Task: estimate the MACE-MPA-0 (machine-learned potential) result for the (11-20) surface of GaAlNAs [P3m1] (10.8 Å film).
Answer: surface energy 0.2 J/m²

Task: estimate the DFT-PBEsol result for Fe₃CoPdNi(010) [Cm] (3.6 Å film).
Answer: surface energy 2.5 J/m²

Task: estimate the DFT-PBEsol result for Ni₆CuIn₅ [Pmm2].
Answer: formation energy from the elements -0.1 eV atom⁻¹

Q: What does DFT-PBE give for a tantalum-on-molybdenum substitution (Ta_Mo) in WMoCuAl₅ [P4/mmm] (1 in 4)?
A: The unit-cell edge length a is 3.785 angstrom, the cell parameter along the c axis is 8.323 angstrom, the average distance from the dopant site to its 12 nearest neighbors is 2.819 angstrom and the per-atom volume change ΔV/V0 is 0.762 %.

Q: What does DFT (LDA) give for B2 PdCu(110) [Pm-3m] (10.7 Å film)?
A: The surface energy is 2.1 J/m².

Q: What does DFT-PBEsol give for N substituting for O (site 1 of 3) in KLaTa2O6 [Cmmm] (1 in 18)?
A: The density of electronic states g(E) within roughly 0.4 eV on either side of the Fermi level is 0.265 states/eV per atom.

Q: What does DFT-r2SCAN give for a neutral C interstitial in Al2Cu [C2/m] (36-atom cell, Al-rich) (remark: doubtful: it includes the strain energy of another functional's geometry)?
A: The formation energy E_f is 1.2 eV.

Q: What does DFT-r2SCAN give for Cs₂TaCl₆(111) [Fm-3m] (6.1 Å film)?
A: The work function Φ is 3.2 eV.

Q: What does DFT-PBEsol give for BaSrZrRuO₆ [Pmmm]?
A: The Ba–neighbour distance averaged over the 12 closest atoms is 2.877 angstrom.

Q: What does BLYP give for LaRu₂Si₂(100) [I4/mmm] (4.2 Å film)?
A: The work function Φ is 3.8 eV.

Q: What does PET-OMat-S (machine-learned potential) give for C38-type manganese aluminum germanide(001) (11.7 Å film)?
A: The surface energy is 1.1 J/m².

Task: estimate the DFT-PBEsol result for Zn₂SeTe [P3m1].
Answer: unit-cell edge length a 4.132 angstrom, cell parameter along the c axis 6.794 angstrom, crystal density 5.577 g/cm3, avg. NN distance rNN 2.489 angstrom and minimum interatomic distance 2.438 angstrom

Task: estimate the DFT-PBEsol result for ScAlN₂ [R-3m].
Answer: formation energy from the elements -1.7 eV atom⁻¹

Task: estimate the GLLB-SC result for 2H-WSSe [P63mc].
Answer: reciprocal of the direction-averaged inverse hole effective mass 0.729 m₀

Task: estimate the PBE+D4 result for a slab model of the (010) surface of CdAs (about 8 Å thick, with Bi for the outermost As).
Answer: valence band maximum below the vacuum level 4.0 eV

Q: What does PBE+D3 give for an ultrathin sheet of Bi₃SbS₃Te₃ [Pm] (1 layer)?
A: The theoretical direct gap Eg,dir is 1.093 eV.

Task: estimate the PBE+rVV10L result for a neutral Re vacancy in WReO6 [P4/mmm] (32-atom cell) (remark: doubtful).
Answer: density of electronic states g(E) within roughly 0.4 eV on either side of the Fermi level 0.441 states/eV per atom

Task: estimate the DFT-r2SCAN result for neutral niobium on the titanium site (Nb_Ti) in TiNb₂TaC₄ [P2/m] (32-atom cell).
Answer: mean outward displacement of first-shell atoms from the defect site 0.023 angstrom and largest displacement of a host atom 0.026 angstrom

Q: What does PW91 give for Na2CeYSe4 [C2/m] (remark: doubtful: it includes the strain energy of another functional's geometry)?
A: The formation energy from the elements is -1.7 eV atom⁻¹.

Task: estimate the PBE+D3 result for Sn₄Se₅S₃ [Cm].
Answer: theoretical direct gap Eg,dir 0.801 eV

Task: estimate the DFT-PBEsol result for ZrNbCN(11-20) [P3m1] (4.7 Å film).
Answer: surface energy 3.2 J/m²

Task: estimate the DFT-PBE result for TaNbAsP(010) [Imm2] (6.9 Å film).
Answer: work function Φ 4.7 eV

Task: estimate the PET-OMat-S (machine-learned potential) result for a neutral vacant selenium site (Vac_Se) in a sheet of TiSSe (36-atom cell, from the pure elements).
Answer: formation energy E_f 1.2 eV

Task: estimate the DFT-r2SCAN result for WMoSi₄(100) [Cmmm] (4.6 Å film).
Answer: surface energy 2.3 J/m²